Q: What does r2SCAN meta-GGA give for K2CuPtO4 (Cmmm)?
A: The largest atomic moment is 0.50 μB, the magnetisation is 0.00 T and the lead of parallel spins over the best other order is -98 meV per magnetic atom.

Q: What does HSE06 hybrid DFT give for Na3Cd2Cl7 (R-3m)?
A: The computed band gap is 4.2 eV.

Task: estimate the DFT (PBEsol) result for ThNiAl$_{2}$ intermetallic (Pmma).
Answer: density 7.77 g/cm³ and states at Fermi level 0.47 per eV per atom

Q: What does GW (G₀W₀@r2SCAN) give for potassium thioantimonate (I$\bar{4}$3m)?
A: The computed band gap is 4.3 eV.